First-principles data

Formula, Symmetry, Case, Functional, Remark, Result
La6SiGe2Se3, C2/m, "neutral La vacancy (next to 1 Ge, 3 Se and 2 Si), 36-atom cell, from the pure elements", PBEsol+D3(BJ), doubtful: it includes the strain energy of another functional's geometry, defect formation energy 5.60 eV
MgAl₂Se₄, "I4̄2m, no. 121", -, HSE06, -, shear modulus (Hill average) 20.15 GPa; Young's modulus (Hill average) 51.70 GPa; elastic constant C11 61.77 GPa; elastic constant C12 45.66 GPa; elastic constant C13 24.52 GPa; elastic constant C33 52.45 GPa
Y₄SiAs₂Se, "I4̄m2, no. 119", -, SOGGA, doubtful: it includes the strain energy of another functional's geometry, energy of formation -1.45 eV per atom
(112̄0)-oriented V₄AgGaC₂ surface, "P6̄m2, no. 187", 4.3 Å film, HSE12, -, theoretical band gap 0.00 eV
IrPTe, Pca21, "Se substituting for P, 1 in 8", HSE06, doubtful: it includes the strain energy of another functional's geometry, substitution energy 1.46 eV
Zr₂MnRh, -, "(110) film, about 11 Å thick", optB88-vdW, -, work function 3.74 eV
Ta10Ge5Si, F222, "V substituting for Ta (4-fold site), 1 in 20", r²SCAN, -, substitution energy -0.21 eV
(100)-oriented NbGeAs surface, "P4/nmm, no. 129", 8.9 Å film, PBEsol, -, surface energy 1.71 J/m²
SnGeSe2, Cm, "neutral Ge-on-Se antisite (site 1 of 8), 48-atom cell, from the pure elements", SevenNet-l3i5 (machine-learned potential), -, defect formation energy 1.35 eV
BaZrO₃, "I4/mcm, no. 140", "substitutional C on the O site (C_O) (6-fold site), 1 in 24", r²SCAN, -, net spin moment of the cell 2 μB
LiNbO3-type ZnSnO3, R3c, "Cu substituting for Sn, 1 in 8", PBE0, -, theoretical gap between filled and empty levels 0.000 eV; net spin moment of the cell 1 μB; largest spin moment on one atom 1.093 μB
RuIr₂Si₂, "P3̄m1, no. 164", "substitutional Au on the Ir site (Au_Ir), 1 in 12", PBEsol, -, density of states within about 0.4 eV of the Fermi level 0.467 states/eV per atom